Calculations on Mo(PF3)6 adsorbed on Mo(110) precovered with 3.4 I per nm² (1.75 nm² cell) with rev-vdW-DF2 (remark: this method missed its lab check on clean surfaces; a ligand is bound by another atom than usual; it binds differently on the clean surface) yield a change in adsorption energy from the clean surface (positive if weaker) of -0.32 eV.

With DD-RSH-CAM, we obtain for a silicon interstitial defect (Si_{i}) in Al7BN8 (space group Cm, monoclinic) (alloy with ordered site occupancies) (remark: a lower state may be missing; not converged with the cell's size; this method missed its lab check) a transition level above valence band (-1/-2) of 5.07 eV and a transition level below conduction band (-1/-2) of 0.83 eV.

Calculations on As on Ga's site next to O on As's site in zinc-blende GaAs (space group F-43m) (charge 0, spin 1/2, about C3v symmetry) with DD-PBE0 on HSE06 geometries (remark: this charge is never the stable one; the cell is far too small for this state) yield a net spin on all the As atoms of 0.46 electrons, a net spin on all the Ga atoms of 0.51 electrons and a net spin on all the O atoms of 0.04 electrons.

Calculations on an In atom (bonded to 5 O at 2.06 to 2.22 Å) in amorphous ternary oxide containing indium and gallium in a mole ratio of 1 to 2 (melt-quench model no. 5, without defects) with HSE06 on r2SCAN geometries (remark: such values missed their lab check, which had only other elements; a learned potential made the glass; the sign means little, as η is near 1) yield a quadrupole coupling C_Q of ¹¹⁵In of -142 MHz.